Q: What does r²SCAN give for Si: silicon with 1 C and 2 Si added, structure ba9000?
A: The energy relative to the starting structure is -0.44 eV.